gallium monophosphide [I-43d]
functional: HSE06
computed energy band gap: 2.0 eV
lab value: GaP (phase not stated): band gap = 2.24 eV (indirect, fundamental absorption edge)

BLiRh [P63/mmc]
functional: r2SCAN
computed energy band gap: 0.0 eV

LuMg2O6Ta [R3]
functional: HSE06
computed energy band gap: 6.1 eV

Bi2Ca2Cl5Te [R-3m]
functional: r²SCAN+rVV10
computed energy band gap: 0.4 eV

WMoF6 [R-3]
functional: r²SCAN+U
computed energy band gap: 3.8 eV

NaO4Pt3 [Pm-3n]
functional: PBE
computed energy band gap: 0.0 eV

LiNaPtZn [F-43m]
functional: r2SCAN
computed energy band gap: 0.0 eV

AgF6FeLi [P42nm]
functional: r²SCANh
computed energy band gap: 1.6 eV